{"compound": "FrHBrCl", "space_group": "Pm", "method": "r2SCAN+rVV10", "average Bader volume per Fr atom [Å^3]": 43.6, "average Bader volume per H atom [Å^3]": 3.3, "average Bader volume per Br atom [Å^3]": 44.0, "average Bader volume per Cl atom [Å^3]": 35.8}